Simulation summary

Formula	Symmetry	Case	Theory	Result
monoclinic ordered Sc2S0.5Se2.5	C2/m, No. 12	bromine incorporated on the selenium sublattice (Br_Se) (site 1 of 3), 1 of 15 replaced	r²SCAN	lattice constant a 16.62 Å; lattice constant b 3.820 Å; lattice constant c 7.739 Å; mean distance from the doped site to its 4 nearest neighbours 2.841 Å; change in volume per atom 0.112 %
hexagonal chromium disilicide	-	yttrium incorporated on the chromium sublattice (Y_Cr), doped with 16.7% yttrium	r²SCAN	lattice constant a 4.576 Å; lattice constant c 6.373 Å; mean distance from the doped site to its 10 nearest neighbours 2.653 Å; change in volume per atom 10.58 %
monoclinic MnCoO4	C2/m, No. 12	-	r2SCAN+D3(BJ)	lattice constant a 10.14 Å; lattice constant b 2.835 Å; lattice constant c 4.861 Å; density 4.800 g/cm³; mean distance to the nearest neighbour 1.872 Å; β of the conventional cell 118.3 °
NiCuS4	-	phosphorus incorporated on the sulfur sublattice (P_S) (site 2 of 2) in a sheet, 1 of 24 replaced	r²SCAN	lattice constant a 5.300 Å; lattice constant b 10.53 Å; height between the outermost atoms 2.211 Å; mean distance from the doped site to its 3 nearest neighbours 2.138 Å; change in area per atom 0.707 %
trigonal Zr6CoSe2	P31m, No. 157	-	PBEsol	lattice constant a 7.418 Å; lattice constant c 3.533 Å
Al2O3	Pbcn	P substituting for Al, 1 in 16	HSE06	lattice constant a 7.038 Å; lattice constant b 4.792 Å; lattice constant c 5.006 Å; mean distance from the doped site to its 6 nearest neighbours 2.108 Å; change in volume per atom 1.999 %
Sr2Pd4Ge3Si	P-4m2	-	r²SCAN	lattice constant a 4.380 Å; lattice constant c 10.16 Å
CaNi4Sn2	I4/mcm	Bi substituting for Sn, 1 in 8	r²SCAN	lattice constant a 7.677 Å; lattice constant c 7.795 Å; mean distance from the doped site to its 8 nearest neighbours 2.652 Å; change in volume per atom 0.980 %